First-principles data

formula  case  theory  remark  result
a-In–Ga–Zn–O with cation ratio In:Ga:Zn = 1:3:2  O atom (neighbours Ga at 1.82 Å (which has 4 O), Zn at 1.87 Å (3 O), Zn at 1.90 Å (4 O); 2.38 Å from the defect) at an O vacancy holding two H (charge 0; as two H on metals; the missing O was bonded to 1 Ga and 3 Zn; nearest metals Zn at 1.7 Å, Zn at 2.0 Å, Ga at 2.3 Å, Zn at 2.9 Å and Ga at 3.2 Å)  r2SCAN meta-GGA  such values missed their lab check; a learned potential made the glass  ¹⁷O quadrupole coupling C_Q (eQV_zz/h) 5.24 MHz; EFG asymmetry parameter η 0.52
a-In–Ga–Zn–O with cation ratio In:Ga:Zn = 2:1:3  O atom (bonded to 2 In, 1 Ga and 1 Zn; 3.80 Å from the defect) at interstitial H (charge +1; as a hydroxyl; nearest metals In at 2.5 Å, In at 2.7 Å, In at 2.8 Å, Zn at 2.9 Å and Zn at 3.1 Å)  LAK on r2SCAN geometries  such values missed their lab check; a learned potential made the glass  ¹⁷O quadrupole coupling C_Q (eQV_zz/h) -1.43 MHz